{"compound": "homoepitaxial Ni adatom on Ni(111) under 3% biaxial compressive strain", "method": "transition-state theory on RPBE", "remark": "not checked against measurements", "k_hop per path along the easiest direction (T = 25 °C) [s⁻¹]": 9.8e+10}
{"compound": "single zinc atom on the (0001) face of titanium", "method": "transition-state theory on RPBE with PBEsol's prefactor", "remark": "the same calculation in r2SCAN+rVV10 missed its lab check on barriers; only a scale, as the barrier is under 3 kT", "k_hop per path along the easiest direction (T = 250 °C) [s⁻¹]": 2.7e+11, "k_hop per path along the easiest direction (T = 400 °C) [s⁻¹]": 4.4e+11}
{"compound": "single Ti adatom on 1.5% biaxially tensile-strained Cu(100)", "method": "transition-state theory on PBEsol with r2SCAN+rVV10's prefactor", "remark": "not checked against measurements", "k_hop per path along the easiest direction (T = 25 °C) [s⁻¹]": 940, "k_hop per path along the easiest direction (T = 100 °C) [s⁻¹]": 78000, "k_hop per path along the easiest direction (T = 250 °C) [s⁻¹]": 1.2e+07, "k_hop per path along the easiest direction (T = 400 °C) [s⁻¹]": 2e+08}
{"compound": "a single Al adatom on Al(111) under 3% of biaxial tension", "method": "transition-state theory on PBEsol with r2SCAN+rVV10's prefactor", "remark": "not checked against measurements; only a scale, as the barrier is under 3 kT", "k_hop per path along the easiest direction (T = 25 °C) [s⁻¹]": 6.3e+11, "k_hop per path along the easiest direction (T = 100 °C) [s⁻¹]": 9.1e+11, "k_hop per path along the easiest direction (T = 250 °C) [s⁻¹]": 1.4e+12, "k_hop per path along the easiest direction (T = 400 °C) [s⁻¹]": 1.8e+12}
{"compound": "single chlorine atom on the (0001) face of zirconium", "method": "transition-state theory on PBEsol", "remark": "the same calculation in r2SCAN+rVV10 missed its lab check on barriers", "k_hop per path along the easiest direction (T = 25 °C) [s⁻¹]": 1.4e+10, "k_hop per path along the easiest direction (T = 100 °C) [s⁻¹]": 4e+10, "k_hop per path along the easiest direction (T = 250 °C) [s⁻¹]": 1.4e+11}
{"compound": "a single Na adatom on bare α-quartz SiO2(0001), closed by siloxane bridges", "method": "transition-state theory on PBEsol", "remark": "the same calculation in r2SCAN+rVV10 missed its lab check on barriers; the search for paths was incomplete; a saddle lies slightly off the traced path; the prefactor is assumed, and may be tenfold off; only a scale, as the barrier is under 3 kT", "k_hop per path along the easiest direction (T = 400 °C) [s⁻¹]": 9.9e+11}
{"compound": "Au adatom on single-layer 1T-PtSe₂", "method": "transition-state theory on HSE06//r2SCAN+rVV10 with r2SCAN+rVV10's prefactor", "remark": "the same calculation in r2SCAN+rVV10 missed its lab check on barriers; the program warned about an electronic state; may depend on the cell and k-mesh", "k_hop per path along the easiest direction (T = 25 °C) [s⁻¹]": 4.7e+08, "k_hop per path along the easiest direction (T = 100 °C) [s⁻¹]": 2.2e+09, "k_hop per path along the easiest direction (T = 250 °C) [s⁻¹]": 1.3e+10, "k_hop per path along the easiest direction (T = 400 °C) [s⁻¹]": 3.5e+10}
{"compound": "single iridium atom on the (100) face of silver", "method": "transition-state theory on r2SCAN+rVV10", "remark": "this method missed its lab check on barriers; functionals disagree on its spin", "k_hop per path along the easiest direction (T = 25 °C) [s⁻¹]": 2.1e-06, "k_hop per path along the easiest direction (T = 100 °C) [s⁻¹]": 0.0097, "k_hop per path along the easiest direction (T = 250 °C) [s⁻¹]": 140, "k_hop per path along the easiest direction (T = 400 °C) [s⁻¹]": 29000}
{"compound": "a single W adatom on graphene under 3% of biaxial tension", "method": "transition-state theory on r2SCAN+rVV10", "remark": "this method missed its lab check on barriers; functionals disagree on its spin; only a scale, as the barrier is under 3 kT", "k_hop per path along the easiest direction (T = 25 °C) [s⁻¹]": 4.2e+11, "k_hop per path along the easiest direction (T = 100 °C) [s⁻¹]": 5.3e+11, "k_hop per path along the easiest direction (T = 250 °C) [s⁻¹]": 6.8e+11, "k_hop per path along the easiest direction (T = 400 °C) [s⁻¹]": 7.8e+11}
{"compound": "single Mo adatom on 1.5% biaxially tensile-strained Pt(111)", "method": "transition-state theory on r2SCAN+rVV10 with PBEsol's prefactor", "remark": "not checked against measurements; the slab's magnetism may be an artefact", "k_hop per path along the easiest direction (T = 25 °C) [s⁻¹]": 1700, "k_hop per path along the easiest direction (T = 100 °C) [s⁻¹]": 140000, "k_hop per path along the easiest direction (T = 250 °C) [s⁻¹]": 2.1e+07, "k_hop per path along the easiest direction (T = 400 °C) [s⁻¹]": 3.3e+08}
{"compound": "single Au adatom on bare rutile TiO2(110)", "method": "transition-state theory on PBEsol with r2SCAN+rVV10's prefactor", "remark": "the same calculation in r2SCAN+rVV10 missed its lab check on barriers; depends on the slab's thickness", "k_hop per path along the easiest direction (T = 25 °C) [s⁻¹]": 4.9e+08, "k_hop per path along the easiest direction (T = 100 °C) [s⁻¹]": 2.6e+09, "k_hop per path along the easiest direction (T = 250 °C) [s⁻¹]": 1.7e+10, "k_hop per path along the easiest direction (T = 400 °C) [s⁻¹]": 5e+10}